calcium manganese oxide (CaMn8O16) (Pc, #7) by r2SCAN+U -> electron mass (along b) 5.4 m_e, electron mass (at 5° from the normal to the bc plane) 6.3 m_e
B3N3H3F3 (R-3c) by r2SCAN+rVV10 -> electron mass (in the ab plane) 0.70 m_e, electron mass (along c) 0.43 m_e
rubidium yttrium hafnium selenide (Rb3Y3HfSe8) (R-3m, #166) by r2SCAN+rVV10 -> electron mass (in the ab plane) 0.49 m_e, electron mass (along c) 1.5 m_e
strontium protactinium bromide (SrPaBr6) (C2/c, #15) by r2SCAN+rVV10 -> electron mass (at 21° from [101]) 29 m_e